Task: estimate the r²SCAN result for diffusion of interstitial N in θ-Al₂O₃ (path: the lowest for long-range travel along one line, charge -1) (remark: not checked against measurements).
Answer: ΔP_min, lowest principal value of the transition-state elastic dipole tensor less the orientational average of the ground-state one (P > 0 for expansion) -6.5 eV, intermediate principal component of the activation elastic dipole, saddle point minus orientation-averaged ground state (positive if it expands the crystal) -2.3 eV and maximum eigenvalue of the elastic dipole difference P_saddle − ⟨Pgs⟩, with ⟨ ⟩ the average over orientations (positive = expansive) 4.9 eV

Q: What does RPBE give for Ni migration by the vacancy mechanism in W (space group Im-3m) (path: the lowest for long-range travel, on W's site, paired with a vacancy of W) (remark: the same calculation in PBEsol missed its lab check)?
A: The ΔP_min, lowest principal value of the transition-state elastic dipole tensor less the orientational average of the ground-state one (P > 0 for expansion) is -4.1 eV, the intermediate principal component of the activation elastic dipole, saddle point minus orientation-averaged ground state (positive if it expands the crystal) is 2.3 eV and the maximum eigenvalue of the elastic dipole difference P_saddle − ⟨Pgs⟩, with ⟨ ⟩ the average over orientations (positive = expansive) is 2.6 eV.

Q: What does HSE06 give for Be migration by the vacancy mechanism in cubic Y2O3 (space group Ia-3) (path: the lowest for long-range travel, on Y's site, paired with a vacancy of Y, charge -4) (remark: the pair may not be bound; a rival form or path lies close; not checked against measurements)?
A: The ΔP_min, lowest principal value of the transition-state elastic dipole tensor less the orientational average of the ground-state one (P > 0 for expansion) is -3.6 eV, the intermediate principal component of the activation elastic dipole, saddle point minus orientation-averaged ground state (positive if it expands the crystal) is 2.0 eV and the maximum eigenvalue of the elastic dipole difference P_saddle − ⟨Pgs⟩, with ⟨ ⟩ the average over orientations (positive = expansive) is 10.9 eV.

Task: estimate the HSE06 result for diffusion of interstitial Zn in hafnon (HfSiO₄) (path: the lowest for long-range travel along one line, charge 0) (remark: not checked against measurements).
Answer: ΔP_min, lowest principal value of the transition-state elastic dipole tensor less the orientational average of the ground-state one (P > 0 for expansion) -15.0 eV, intermediate principal component of the activation elastic dipole, saddle point minus orientation-averaged ground state (positive if it expands the crystal) 1.7 eV and maximum eigenvalue of the elastic dipole difference P_saddle − ⟨Pgs⟩, with ⟨ ⟩ the average over orientations (positive = expansive) 2.6 eV